First-principles data

rev-vdW-DF2 run on CH₃OH on (CH₃)₃CN-precovered Mo(321) (3.0 (CH₃)₃CN/nm²), 1.67 nm² cell (remark: the layer has a lower arrangement that the search missed; the search may have missed a lower arrangement of the layer) finished: minimum adsorbate–surface O–Mo distance = 2.25 Å, length of the longest C-H bond within the adsorbed species = 1.10 Å, C-O bond length of the adsorbed species = 1.45 Å, O-H bond length of the adsorbed species = 1.00 Å